{"compound": "gaseous Pd(NH2)(hfac)", "system": "name: amido(hexafluoroacetylacetonato)palladium", "method": "binary-encounter-Bethe (BEB) theory on G0W0 levels//ωB97X-D3(BJ)", "remark": "not checked against measurements", "total electron-impact ionization cross section at 10 eV [Å²]": 0.0704, "total electron-impact ionization cross section at 12 eV [Å²]": 0.790, "total electron-impact ionization cross section at 15 eV [Å²]": 2.41, "total electron-impact ionization cross section at 20 eV [Å²]": 6.57, "total electron-impact ionization cross section at 30 eV [Å²]": 14.5, "total electron-impact ionization cross section at 50 eV [Å²]": 22.7}
{"compound": "clean Ta(110)", "system": "ordered monolayer of the phosphonic acid C12H27O3P (R-PO(OH)2 → RPO3H* + ½ H2, R = dodecyl), Γ = 3.72 molecules nm⁻², 2/cell", "method": "r2SCAN+rVV10 on rev-vdW-DF2 geometries", "remark": "this kind of calculation missed its lab check; such changes were mostly too negative", "change in work function on coating [eV]": -2.53}
{"compound": "hexagonal La2O3", "space_group": "P-3m1", "system": "Zr on La's site next to a vacancy of O, charge 0, spin 1/2, on the O site with 4 La at a mean 2.39 Å, about Cs symmetry, nucleus: La with 7 O at 2.37 to 2.88 Å, 3.62 Å from the atom with the most spin, mean of 2 alike", "method": "PBEsol on HSE06 geometries", "remark": "hardly checked against measurements for such a metal; this charge is never the stable one; the orbital term is left out, and may be large; the isotropic part lacks core polarization", "isotropic ¹³⁹La hyperfine coupling a [MHz]": -7.22, "axial ¹³⁹La hyperfine coupling b (A∥ = a + 2b) [MHz]": 2.64}
{"compound": "amorphous Ga-Zn oxide (Ga:Zn = 1:2)", "system": "Zn atom (bonded to 4 O; 3.98 Å from the defect) at an O vacancy holding two H (charge +2; as one H on metal and a hydroxyl; the missing O was bonded to 1 Ga and 3 Zn; nearest metals Ga at 1.7 Å, Zn at 2.3 Å, Zn at 2.8 Å, Zn at 3.0 Å and Zn at 3.4 Å)", "method": "HSE06 on r2SCAN geometries", "remark": "such values missed their lab check; a learned potential made the glass", "quadrupole coupling C_Q of ⁶⁷Zn [MHz]": -28.1}